Zr4VCN4(110) (I4mm), 6.8 Å thick / r2SCAN+rVV10 / density of states within about 0.2 eV of the Fermi level: 0.275 states/eV per atom / spin polarisation near the Fermi level: 12.09 % / largest spin moment on one atom: 1.485 μB